DFT results

We ran DD-RSH-CAM on a lead atom occupying a carbon lattice site (Pb_C) in Si₂CN₄ in Aea2 and found that its zero-phonon line (ZPL) for electron capture at q = 0 is 3.78 eV, its reorganization energy for electron capture by the q = 0 defect is 1.05 eV, its mean phonon energy E_ph for capture of an electron by the 0 charge state is 76 meV, its classical energy barrier to non-radiative electron capture by the defect in charge state 0 is 1.77 eV, its luminescence band maximum for radiative capture of an electron by the defect with charge 0 is 2.73 eV and its PL FWHM (300 K, electron capture, initial charge 0) is 0.70 eV. We ran DD-RSH-CAM on a tin atom occupying a magnesium lattice site (Sn_Mg) in MgAl₂O₄ spinel in Fd3̄m and found that its d_min(Sn–O), q = +2 is 1.92 Å, its off-centre displacement of the Sn atom at charge +2 is 0.00 Å, its d_min(Sn–O), q = +1 is 2.03 Å, its off-centre displacement of the Sn atom at charge +1 is 0.00 Å, its d_min(Sn–O), q = 0 is 2.14 Å and its off-centre displacement of the Sn atom at charge 0 is 0.01 Å. We ran optB86b-vdW on r²SCAN geometries on Ir migration by the vacancy mechanism in V2N in P-31m (on V's site, paired with a vacancy of V) (remark: the same calculation in r2SCAN missed its lab check) and found that its E_a for diffusion at constant c_v is 2.14 eV. When the tin–titanium complex (Sn_Hf–Ti_Hf) in monoclinic HfO₂ (charge +1, spin 1/2, about C1 symmetry, nucleus: O with 3 Hf at 2.15 to 2.24 Å and 1 Ti at 2.24 Å, 2.83 Å from the atom with the most spin) is calculated with DD-PBE0 on HSE06 geometries, the isotropic ¹⁷O hyperfine constant A_iso is -3.90 MHz, the ¹⁷O dipolar hyperfine coupling T (A∥ = a_iso + 2T) is -3.64 MHz, the ¹⁷O C_Q is -1.67 MHz and the net spin within the atom's Voronoi cell is 0.019 electrons. When an In atom (bonded to 6 O at 2.13 to 2.23 Å) (the higher in coupling of 2 such) in am-In₂O₃ (pristine, quenched model 6) is calculated with LAK on r²SCAN geometries (remark: such values missed their lab check, which had only other elements; a learned potential made the glass), the ¹¹⁵In quadrupolar coupling constant C_Q is 151 MHz. We ran harmonic transition-state theory on rev-vdW-DF2 on the reaction Rh(C2H4)2(acac)* → Rh(C2H4)2* + acac* on Rh(211) precovered with 5.6 Al per nm² (1.78 nm² cell, acac: acetylacetonate) (remark: this method missed its lab check on clean surfaces' barriers; it may split as it lands; may be too fast, as any rise to the separated fragments isn't counted) and found that its base-10 logarithm of the forward reaction rate constant in s⁻¹ at 200 °C is 11.7, its base-10 logarithm of the forward reaction rate constant in s⁻¹ at 300 °C is 11.8 and its base-10 logarithm of the forward reaction rate constant in s⁻¹ at 400 °C is 11.8. When an N vacancy plus O close to the interface between SiO₂ and the (11̄00) face of GaN (at a depth of 0.5 Å in the GaN from interface 1) is calculated with HISS (remark: one site in one model; includes a wider rearrangement of the stack; not checked against measurements), the O binding energy at fixed charge state q = +1 (free-atom reference, positive = bound) is 7.38 eV. We ran RPBE on rescaled PBEsol geometries on a freestanding 0.79-nm-thick (0001)-oriented thin film of Co in P6₃/mmc (slab of 4 atomic layers, ordered F adlayer (9.6 atoms/nm²) on the top surface, 300 K, transport along [112̄0]) (remark: not checked against measurements; a lower magnetic state may have been missed) and found that its G_ball/W is 9.03 G₀/nm, its Sharvin conductance per unit area is 0.862 ×10¹⁵ S/m², its ballistic conductance per unit area normalised by its bulk value is 0.809, its conductivity normalised by its bulk value at the same constant τ is 0.753, its majority-spin fraction of the ballistic conductance is 46 % and its ballistic conductance ratio G/G_clean (same crystallographic direction) is 0.772. We ran rev-vdW-DF2 on Sc(Me-amd)3 adsorbed on Al/Sc-terminated Al3Sc(111) precovered with 6.9 CH3 per nm² (2.03 nm² cell, Me-amd: N,N'-dimethylacetamidinate) (remark: a rough estimate, and no saddle; the path's top lies elsewhere) and found that its energy required to push the molecule through the adsorbed layer, relative to the gas is 1.11 eV. We ran RPBE on O vacancy near the amorphous La₂O₃/amorphous SiO₂ interface (2.4 Å into the amorphous La2O3 from interface 1, total charge 0, reaction: the O vacancy + H2 → 2 H on its cations) (remark: one path at one site in one model; a doubtful saddle; no saddle lies above both ends; a lower spin state wasn't relaxed; not checked against measurements) and found that its E_TS − E_FS is 1.65 eV. We ran transition-state theory on rev-vdW-DF2//r²SCAN+rVV10 on the reaction O-BMe2* + O3 → O-BMe(OOOMe)* (oxidant's insertion; following O-H* + BMe3 → O-BMe2* + CH4; the grafted B is bonded to one O of the surface) on α-cristobalite SiO₂(101) with 4.9 single Si-OH groups per nm² (1.63 nm² surface cell) (remark: not checked against measurements; a barrierless path may exist; a lower path may exist; one determinant describes ozone poorly; other bonds change too) and found that its lg(k/s⁻¹), adsorbed state → TS, at 300 °C is 9.8 and its lg(k/s⁻¹), adsorbed state → TS, at 400 °C is 10.0. When the nitrogen–vacancy complex (N_O–V_Al) in theta-Al₂O₃ in C2/m (charge -2, spin 1, on the Al site with 4 O at a mean 1.77 Å and the O site with 3 Al at a mean 1.83 Å, about Cs symmetry, nucleus: O with 3 Al at 1.76 to 1.85 Å, 2.7 Å from the atom with the most spin, mean of 2 alike) is calculated with DFT-HSE06, the spin-up minus spin-down p occupation in the atom's PAW sphere is 0.017 electrons.